Simulation summary

formula	space group	case	theory	remark	result
pristine (001) facet of C54-type TiSi2	-	O atom (bonded to C; O-C 1.14 Å) of intact adsorbed W(CO)6, coverage 0.64 × 10¹⁴ cm⁻²	r2SCAN on r2SCAN+rVV10 geometries	the thin slab distorts; the surface is metastable, as it has a lower form; at best metastable, as a reacted form is lower; a charge-transfer final state, so the main line may lie higher	final-state partial charge on O from Bader analysis, including the charge of the core hole -0.72 e; extra electrons in the adsorbate's Bader volumes with the core hole relative to the ground state (overestimate of charge transfer) 0.80
the gas-phase dissociative ionization e⁻ + ZrCl3(NMe2) → ZrCl2(NMe2)⁺ + Cl + 2 e⁻	-	-	r2SCAN-D4//ωB97X-D3(BJ)	not checked against measurements	reaction threshold energy from thermochemistry at 0 K 11.79 eV
Cd-substituted wurtzite ZnO (50% cation-site substitution)	-	fully relaxed, one Zn24Cd24O48 SQS, lowest unconstrained polarization switching pathway found for 48 f.u.	HSE06 on r2SCAN+rVV10 geometries	-	theoretical band gap Eg (at the transition state) 1.6 eV
Ir	Fm-3m	free-standing 0.67 nm thick (111) film, 3 atomic layers, with 7.8 H atoms/nm² adsorbed in an ordered layer on the top face	r2SCAN	not checked against measurements	energy of adsorption per hydrogen atom from 1/2 H2, negative when bound, neglecting zero-point vibrations -0.55 eV
gas-phase dissociative electron attachment e⁻ + EtCp → C5H4 (SMILES [C]1C=CC=C1) + C2H5⁻	-	parent molecule: ethylcyclopentadienyl radical	r2SCAN-D4//ωB97X-D3(BJ)	not checked against measurements	reaction threshold energy from thermochemistry at 0 K 4.54 eV
VSi2	P6222	interstitial C	PBEsol + defect scattering theory	not checked against measurements; only the initial slope, as a whole at.% may add far less	Tr(Δρ0)/(3c) (c → 0) 52.3 μΩ cm per at.%
Si vacancy near the SiO2/Si(110) interface	-	8.6 Å on the Si side of interface 1, site bonded to 4 Si atoms	HSE06	one site in one model; this method missed its lab check	energy level above the valence band of silicon for a vertical change of charge state from 0 to -1 0.98 eV; energy gained by relaxing the defect in charge state -1 from the geometry of charge state 0 0.22 eV; energy level above the valence band of silicon for a vertical change of charge state from -1 to 0 0.54 eV; energy gained by relaxing the defect in charge state 0 from the geometry of charge state -1 0.21 eV; configuration-coordinate difference ΔQ between the 0 and -1 charge states 3.8 amu^½ Å
the hcp Ru(0001) / 2 atomic planes of rock-salt TiN(001) / hcp Ru(0001) junction	-	listed from the bottom up, matched at 16:11:16 surface cells, strained by up to 2.1%, each crystal's close-packed rows turned from the last one's by 4° then 4°	RPBE	the same calculation in r2SCAN missed its lab check; an idealized interface	Wad between the TiN and the upper Ru 1.37 J/m²
H2Se adsorbed on bare NiSi(010), in the setting Pnma, whose b is the shortest axis	-	coverage 0.89 per nm², reacted: split into Se (on Ni and Si) and 2 × H (on Si), 2 Se-H bonds opened	RPBE	not checked against measurements; the thin slab distorts; the surface is metastable, as it has a lower form; other products may be lower	reactive adsorption energy E_ads vs. gas-phase adsorbate (more negative = stronger binding) -2.29 eV
clean (0001) surface of ruthenium	-	reaction Ru(tmm)(CO)3 → C7H5O3Ru* + H* (by C-H scission; Ru(tmm)(CO)3 = tricarbonyl(trimethylenemethane)ruthenium) at a full inhibitor layer of methanesulfonic acid (bound by MeSO3H → CH3SO3* + ½ H2; 5.7 per nm²), less one molecule per cell,, 10 Pa gas pressure, 1.57 nm² cell	transition-state theory on rev-vdW-DF2//r2SCAN+rVV10	not checked against measurements; the inhibitors move aside, over an unknown barrier; with estimated vibrations	common logarithm of the forward reaction rate coefficient (per second, from the adsorbed state) at 250 °C -10.2
perovskite SrTiO3	-	(110) film at 0% biaxial strain, space group Cm, pseudocubic axes a ≤ b	LDA	the same calculation in r2SCAN+rVV10 missed its lab check; functionals disagree on how polar it is; the cell is polar, so this may be a frozen ferroelectric's response; its symmetry isn't settled; r2SCAN+rVV10 missed a lab check of how strain shifts anatase's soft mode; omits the quantum motion that keeps real SrTiO3 non-polar	soft phonon frequency for polarization along a 15 cm⁻¹; soft-mode wavenumber along b 15 cm⁻¹; soft-mode frequency along the c axis 15 cm⁻¹; proportion of the ionic dielectric response along a arising from the soft phonon 0.23; soft-mode share of the b-axis lattice permittivity 0.26; relative weight of the soft mode in the phonon part of the permittivity (E ∥ c) 1
SnS-type GeSe monolayer	-	subjected to +2% biaxial strain, after structural optimization of a polar input geometry	LDA	not checked against measurements	absolute VBM position (referenced to the vacuum above) -4.756 eV; E_CBM w.r.t. the vacuum above the top surface -3.744 eV
the gas-phase dissociative ionization e⁻ + SbMe3 → SbMe2⁺ + CH3 + 2 e⁻	-	-	CCSD(T)//ωB97X-D3(BJ)	not checked against measurements	reaction threshold energy from thermochemistry at 0 K 9.99 eV
gas-phase dissociation Zr(NEtMe)2 → Zr(NEtMe) + NEtMe	-	-	B2GP-PLYP-D3(BJ)//ωB97X-D3(BJ)	not checked against measurements; a ground state's spin is unsure	bond dissociation energy D_0 3.89 eV
the aqueous reaction CH3COOH + SiF(OH)2(OSiH3) → SiF(OH)2(OC(O)(CH3)) + SiH3(OH)	-	undissociated molecules at 1 mol/L in pure water, no explicit solvent	DLPNO-CCSD(T)/CBS//B3LYP-D4 plus ωB97M-V/SMD solvation	checked against only a few measurements	Gibbs free energy of reaction at 25 °C 32.4 kJ/mol
V_O near the a-Al2O3/a-SiO2 interface	-	4.5 Å from interface 2 in a-SiO2, coordinated by 2 Si	HSE06	one site in one model; not converged with the cell's size; this method missed its lab check	+2/0 trap level above the valence band edge of amorphous Al2O3 2.98 eV; (+2/0) charge transition level below the CBM of amorphous Al2O3 2.46 eV; +2/0 trap level above the valence band edge of amorphous SiO2 3.47 eV; (+2/0) charge transition level below the CBM of amorphous SiO2 4.00 eV